DFT results

[DFT-r2SCAN] InGaZnO4 (amorphous, low density, 5.53 g/cm³), O atom (bonded to 2 In and 1 Zn; 3.47 Å from the defect) at an O vacancy (charge +2; the missing O was bonded to 3 In; nearest metals In at 2.3 Å, In at 2.4 Å, In at 3.0 Å, Ga at 3.5 Å and In at 3.6 Å) (remark: such values missed their lab check; a learned potential made the glass; includes a lasting rearrangement of the glass): ¹⁷O NMR quadrupolar coupling parameter C_Q = 5.87 MHz, ηQ = 0.51
[HSE06 on r2SCAN geometries] amorphous multicomponent oxide with In, Ga and Zn cations in a mole ratio of 1:3:6, O atom (bonded to 1 In, 1 Ga and 1 Zn; 3.23 Å from the defect) at an O vacancy (charge 0; the missing O was bonded to 1 In, 2 Ga and 1 Zn; nearest metals Ga at 1.6 Å, Ga at 1.7 Å, Zn at 1.8 Å, In at 2.8 Å and Ga at 3.2 Å) (remark: such values missed their lab check; a learned potential made the glass): ¹⁷O NMR quadrupolar coupling parameter C_Q = 6.02 MHz
[DFT-r2SCAN] amorphous Ga-Zn-O with Ga:Zn = 1:1, O atom (bonded to 2 Ga and 1 Zn; 3.21 Å from the defect) at interstitial H (charge +1; as a hydroxyl; nearest metals Ga at 2.4 Å, Ga at 2.4 Å, Ga at 2.9 Å, Ga at 3.1 Å and Ga at 3.7 Å) (remark: such values missed their lab check; a learned potential made the glass): ¹⁷O NMR quadrupolar coupling parameter C_Q = 6.15 MHz, ηQ = 0.39
[LAK on r2SCAN geometries] a-Ga2O3, O atom (bonded to 3 Ga at 1.82 to 1.90 Å), melt-quench model no. 2, without defects (remark: such values missed their lab check; a learned potential made the glass): ¹⁷O NMR quadrupolar coupling parameter C_Q = 4.80 MHz
[HSE06 on r2SCAN geometries] amorphous multicomponent oxide with In, Ga and Zn cations in a mole ratio of 2:1:1, O atom (bonded to 3 In and 1 Zn; 2.83 Å from the defect) at an O vacancy (charge +2; the missing O was bonded to 4 In; nearest metals In at 2.1 Å, In at 2.2 Å, In at 2.6 Å, In at 2.9 Å and In at 3.5 Å) (remark: such values missed their lab check; a learned potential made the glass): ¹⁷O NMR quadrupolar coupling parameter C_Q = 3.03 MHz
[HSE06 on r2SCAN geometries] a-In2O3, O atom (bonded to 4 In; 2.38 Å from the defect) at an O vacancy holding two H (charge 0; as two H on metals; the missing O was bonded to 4 In; nearest metals In at 2.0 Å, In at 2.2 Å, In at 2.3 Å, In at 2.6 Å and In at 3.7 Å) (remark: such values missed their lab check; a learned potential made the glass): ¹⁷O NMR quadrupolar coupling parameter C_Q = -3.06 MHz
[LAK on r2SCAN geometries] amorphous Ga-Zn oxide (Ga:Zn = 2:1), O atom (bonded to 2 Ga and 1 Zn; 4.00 Å from the defect) at interstitial H (charge -1; as a hydroxyl; nearest metals Zn at 2.4 Å, Zn at 2.5 Å, Zn at 2.6 Å, Zn at 2.8 Å and Ga at 2.8 Å) (remark: such values missed their lab check; a learned potential made the glass; metals trap two of the electrons, and in HSE06 such forms are almost never as stable as charge +1; includes a lasting rearrangement of the glass): ¹⁷O NMR quadrupolar coupling parameter C_Q = 4.97 MHz
[LAK on r2SCAN geometries] amorphous multicomponent oxide with In, Ga and Zn cations in a mole ratio of 2:2:1, O atom (bonded to 2 Ga and 1 Zn at 1.79 to 2.02 Å), melt-quench model no. 7, without defects (remark: such values missed their lab check; a learned potential made the glass): ¹⁷O NMR quadrupolar coupling parameter C_Q = 5.06 MHz
[HSE06 on r2SCAN geometries] amorphous multicomponent oxide with In, Ga and Zn cations in a mole ratio of 1:3:2, O atom (bonded to 1 In, 1 Ga and 2 Zn; 2.93 Å from the defect) at interstitial H (charge -1; as a hydroxyl; nearest metals Zn at 2.4 Å, In at 2.7 Å, Ga at 2.7 Å, Zn at 2.7 Å and In at 2.8 Å) (remark: such values missed their lab check; a learned potential made the glass; metals trap two of the electrons, and in HSE06 such forms are almost never as stable as charge +1; includes a lasting rearrangement of the glass): ¹⁷O NMR quadrupolar coupling parameter C_Q = 3.01 MHz
[DFT-r2SCAN] amorphous In-Ga-O with In:Ga = 3:1, O atom (bonded to 2 In and 1 Ga; 3.85 Å from the defect) at interstitial H (charge +1; as a hydroxyl; nearest metals In at 2.4 Å, Ga at 2.6 Å, In at 2.7 Å, In at 2.9 Å and Ga at 3.2 Å) (remark: such values missed their lab check; a learned potential made the glass): ¹⁷O NMR quadrupolar coupling parameter C_Q = 5.91 MHz, ηQ = 0.16
[HSE06 on r2SCAN geometries] amorphous Ga-Zn-O with Ga:Zn = 5:1, O atom (bonded to 3 Ga; 2.69 Å from the defect) at an O vacancy holding one H (charge +1; as H on metal; the missing O was bonded to 2 Ga and 2 Zn; nearest metals Ga at 1.9 Å, Zn at 2.0 Å, Zn at 2.3 Å, Ga at 2.4 Å and Ga at 3.2 Å) (remark: such values missed their lab check; a learned potential made the glass): ¹⁷O NMR quadrupolar coupling parameter C_Q = 6.58 MHz
[HSE06 on r2SCAN geometries] amorphous In-Zn-O with In:Zn = 1:1, O atom (bonded to 3 In and 1 Zn; 3.94 Å from the defect) at an O vacancy (charge +2; the missing O was bonded to 2 In and 2 Zn; nearest metals Zn at 2.3 Å, In at 2.5 Å, In at 2.7 Å, Zn at 3.1 Å and Zn at 3.2 Å) (remark: such values missed their lab check; a learned potential made the glass): ¹⁷O NMR quadrupolar coupling parameter C_Q = 3.09 MHz
[LAK on r2SCAN geometries] amorphous In-Ga-O with In:Ga = 1:1, O atom (bonded to 1 In and 2 Ga; to 2 In and 2 Ga without the defect; 2.31 Å from the defect) at an O vacancy holding one H (charge +1; as H on metal; the missing O was bonded to 1 In and 2 Ga; nearest metals Ga at 1.8 Å, In at 2.0 Å, Ga at 2.7 Å, Ga at 3.0 Å and In at 3.2 Å) (remark: such values missed their lab check; a learned potential made the glass; the sign means little, as η is near 1): ¹⁷O NMR quadrupolar coupling parameter C_Q = 3.62 MHz
[HSE06 on r2SCAN geometries] amorphous multicomponent oxide with In, Ga and Zn cations in a mole ratio of 5:1:6, O atom (neighbours Zn at 1.94 Å (which has 3 O), In at 2.09 Å (6 O), In at 2.16 Å (6 O); 3.1 Å from the defect) at an O vacancy (charge 0; the missing O was bonded to 1 In, 1 Ga and 1 Zn; nearest metals Zn at 1.5 Å, Ga at 1.7 Å, In at 2.7 Å, Zn at 3.2 Å and Zn at 3.4 Å) (remark: such values missed their lab check; a learned potential made the glass; it may ionize in a larger cell): ¹⁷O NMR quadrupolar coupling parameter C_Q = 4.23 MHz, ηQ = 0.44
[LAK on r2SCAN geometries] amorphous multicomponent oxide with In, Ga and Zn cations in a mole ratio of 1:2:1, O atom (bonded to 2 Ga and 1 Zn; 3.37 Å from the defect) at an O vacancy holding one H (charge +1; as H on metal; the missing O was bonded to 1 In and 2 Ga; nearest metals Ga at 1.9 Å, In at 2.0 Å, Ga at 2.9 Å, In at 3.1 Å and Zn at 3.3 Å) (remark: such values missed their lab check; a learned potential made the glass; includes a lasting rearrangement of the glass): ¹⁷O NMR quadrupolar coupling parameter C_Q = 5.01 MHz
[HSE06 on r2SCAN geometries] amorphous In-Ga-Zn oxide (In:Ga:Zn = 2:1:2), O atom (bonded to 3 In and 1 Zn at 1.96 to 2.25 Å), defect-free, quenched sample 4 (remark: such values missed their lab check; a learned potential made the glass): ¹⁷O NMR quadrupolar coupling parameter C_Q = -1.86 MHz
[DFT-r2SCAN] amorphous multicomponent oxide with In, Ga and Zn cations in a mole ratio of 1:4:1, O atom (bonded to 2 Ga and 2 Zn; 3.01 Å from the defect) at an O vacancy (charge 0; the missing O was bonded to 3 Ga; nearest metals Ga at 1.5 Å, Ga at 1.7 Å, Ga at 2.3 Å, Ga at 3.1 Å and Zn at 3.1 Å) (remark: such values missed their lab check; a learned potential made the glass): ¹⁷O NMR quadrupolar coupling parameter C_Q = -3.19 MHz, ηQ = 0.82
[DFT-r2SCAN] amorphous multicomponent oxide with In, Ga and Zn cations in a mole ratio of 5:1:3, O atom (bonded to 3 In and 1 Zn; to 2 In and 1 Zn without the defect; 3.92 Å from the defect) at interstitial H (charge -1; as a hydroxyl; nearest metals Zn at 2.4 Å, In at 2.6 Å, In at 2.7 Å, In at 2.7 Å and In at 2.8 Å) (remark: such values missed their lab check; a learned potential made the glass; it may ionize in a larger cell; metals trap two of the electrons, and in HSE06 such forms are almost never as stable as charge +1; the sign means little, as η is near 1): ¹⁷O NMR quadrupolar coupling parameter C_Q = 1.91 MHz, ηQ = 0.97
[DFT-r2SCAN] amorphous multicomponent oxide with In, Ga and Zn cations in a mole ratio of 1:1:2, O atom (bonded to 2 In, 1 Ga and 1 Zn; to 2 In and 1 Ga without the defect; 3.85 Å from the defect) at interstitial H (charge +1; as a hydroxyl; nearest metals Zn at 2.3 Å, Ga at 2.4 Å, Ga at 2.7 Å, Zn at 2.9 Å and Zn at 3.1 Å) (remark: such values missed their lab check; a learned potential made the glass; includes a lasting rearrangement of the glass): ¹⁷O NMR quadrupolar coupling parameter C_Q = 2.45 MHz, ηQ = 0.11
[HSE06 on r2SCAN geometries] amorphous In-Ga-Zn oxide (In:Ga:Zn = 3:1:2), O atom (bonded to 3 In and 1 Ga at 2.02 to 2.22 Å), defect-free, quenched sample 3 (remark: such values missed their lab check; a learned potential made the glass): ¹⁷O NMR quadrupolar coupling parameter C_Q = -1.67 MHz
[HSE06 on r2SCAN geometries] amorphous multicomponent oxide with In, Ga and Zn cations in a mole ratio of 4:2:3, O atom (bonded to 2 In and 2 Zn; 3.20 Å from the defect) at an O vacancy (charge +2; the missing O was bonded to 2 In and 2 Zn; nearest metals In at 2.2 Å, Zn at 2.3 Å, Zn at 2.4 Å, In at 2.5 Å and In at 3.4 Å) (remark: such values missed their lab check; a learned potential made the glass): ¹⁷O NMR quadrupolar coupling parameter C_Q = 2.91 MHz
[DFT-r2SCAN] amorphous multicomponent oxide with In, Ga and Zn cations in a mole ratio of 2:1:3, O atom (bonded to 3 In and 1 Ga; to 2 In and 1 Ga without the defect; 3.35 Å from the defect) at an O vacancy (charge 0; the missing O was bonded to 1 In, 1 Ga and 2 Zn; nearest metals Zn at 1.7 Å, In at 1.7 Å, Ga at 2.0 Å, Zn at 2.4 Å and Zn at 3.5 Å) (remark: such values missed their lab check; a learned potential made the glass; it may ionize in a larger cell; includes a lasting rearrangement of the glass): ¹⁷O NMR quadrupolar coupling parameter C_Q = -2.77 MHz, ηQ = 0.14
[DFT-r2SCAN] amorphous multicomponent oxide with In, Ga and Zn cations in a mole ratio of 10:1:1, O atom (bonded to 4 In; 3.37 Å from the defect) at an O vacancy (charge 0; the missing O was bonded to 2 In and 1 Zn; nearest metals In at 1.7 Å, In at 1.9 Å, Zn at 2.1 Å, In at 3.4 Å and In at 3.5 Å) (remark: such values missed their lab check; a learned potential made the glass; it may ionize in a larger cell): ¹⁷O NMR quadrupolar coupling parameter C_Q = 2.12 MHz, ηQ = 0.50